Pt3 Sr1 in R-3m, No. 166, neutral missing Sr atom (20-fold site), 36 atoms/cell; r2SCAN meta-GGA; average outward relaxation of the first-neighbor shell around the defect -0.051 Å; maximum displacement of a host atom from its unrelaxed position 0.193 Å
Cd2 S2 Se1 Zn1 in Cm, No. 8, neutral missing Zn atom (site 2 of 2), 24 atoms/cell; r2SCAN meta-GGA; average outward relaxation of the first-neighbor shell around the defect 0.006 Å; maximum displacement of a host atom from its unrelaxed position 0.132 Å
MoCrC2 in P-3m1, neutral C vacancy (site 1 of 2), 32-atom cell; r2SCAN meta-GGA; average outward relaxation of the first-neighbor shell around the defect 0.071 Å; maximum displacement of a host atom from its unrelaxed position 0.167 Å
Cu3 Sb1 Se4 in P-43m, No. 215, neutral missing Sb atom, 32 atoms/cell; r2SCAN meta-GGA; average outward relaxation of the first-neighbor shell around the defect -0.064 Å; maximum displacement of a host atom from its unrelaxed position 0.091 Å
Ca2 Pd3 Sb4 in I4/mmm, No. 139, neutral Sb on the Pd site (site 3 of 3), 36 atoms/cell; r2SCAN meta-GGA; average outward relaxation of the first-neighbor shell around the defect 0.288 Å; maximum displacement of a host atom from its unrelaxed position 0.457 Å
Al6 Co1 Ni2 Ru3 in Amm2, No. 38, neutral Co on the Al site (next to 6 Al, 4 Ni and 4 Ru), 24 atoms/cell; r2SCAN meta-GGA; average outward relaxation of the first-neighbor shell around the defect -0.006 Å; maximum displacement of a host atom from its unrelaxed position 0.023 Å
Ca2Au3Ga4Al in P-4m2, neutral Ga vacancy (site 1 of 3), 30-atom cell; r2SCAN meta-GGA; average outward relaxation of the first-neighbor shell around the defect -0.024 Å; maximum displacement of a host atom from its unrelaxed position 0.064 Å
Ir3 Ru1 in P4/mmm, No. 123, neutral missing Ir atom (next to 12 Ir), 32 atoms/cell; r2SCAN meta-GGA; average outward relaxation of the first-neighbor shell around the defect -0.021 Å; maximum displacement of a host atom from its unrelaxed position 0.027 Å
Ag1 Au1 Ba1 Se4 Sn1 in C2, No. 5, neutral missing Ag atom, 32 atoms/cell; r2SCAN meta-GGA; average outward relaxation of the first-neighbor shell around the defect 0.084 Å; maximum displacement of a host atom from its unrelaxed position 0.479 Å
Fe2 Mn1 Sn1 in R-3m, No. 166, neutral missing Sn atom, 32 atoms/cell; DFT (PBEsol) (remark: doubtful); average outward relaxation of the first-neighbor shell around the defect -0.505 Å; maximum displacement of a host atom from its unrelaxed position 0.947 Å
Cs2 Pb2 Se4 Sr1 in C2/m, No. 12, neutral Se on the Pb site, 27 atoms/cell; r2SCAN meta-GGA; average outward relaxation of the first-neighbor shell around the defect 0.023 Å; maximum displacement of a host atom from its unrelaxed position 0.348 Å
ordered W0.5Mo0.5Rh in Pmm2, No. 25, neutral missing Mo atom, 32 atoms/cell; r2SCAN meta-GGA; average outward relaxation of the first-neighbor shell around the defect -0.033 Å; maximum displacement of a host atom from its unrelaxed position 0.073 Å
Ag1 Ca2 O8 Rh3 in R3m, No. 160, neutral missing O atom (next to 1 Ca, 3 O and 3 Rh), 56 atoms/cell; r2SCAN meta-GGA; average outward relaxation of the first-neighbor shell around the defect -0.035 Å; maximum displacement of a host atom from its unrelaxed position 0.069 Å
CrSnO2 in P63/mmc, neutral Sn-on-Cr antisite, 32-atom cell; r2SCAN meta-GGA; average outward relaxation of the first-neighbor shell around the defect 0.048 Å; maximum displacement of a host atom from its unrelaxed position 0.093 Å
YSc2In3N6 in P4/mmm, neutral In vacancy (site 1 of 2), 48-atom cell; r2SCAN meta-GGA; average outward relaxation of the first-neighbor shell around the defect 0.145 Å; maximum displacement of a host atom from its unrelaxed position 0.147 Å
W2Rh3Co3 in P-6m2, neutral W vacancy (site 2 of 2), 24-atom cell; r2SCAN meta-GGA; average outward relaxation of the first-neighbor shell around the defect -0.032 Å; maximum displacement of a host atom from its unrelaxed position 0.068 Å